First-principles data

PBE+D3(BJ) gives monoclinic Mg₂Cd₂Se₃Te in Cm a calculated minimum direct energy gap of 1.161 eV.
PBE0 gives orthorhombic Ag₂S in Cmcm (-1.2% biaxial strain in the (100) plane) a calculated minimum direct energy gap of 2.480 eV. When unstrained Ag2S (α, P21/c) is measured, the band gap is 0.9 eV (bulk, approximate value).
PBEsol gives orthorhombic MnFeF₄ in Cmmm a lattice constant a of 6.801 angstrom, a cell parameter along the b axis of 6.863 angstrom, a lattice parameter c of 3.179 angstrom, a theoretical density of 4.180 g/cc and a nearest-neighbor distance averaged over all atoms of 2.044 angstrom.
LDA predicts that rhombohedral GeSi₅N₈ in R3̄m (remark: doubtful: it includes the strain energy of another functional's geometry) has a ΔHf of -1.18 eV per atom.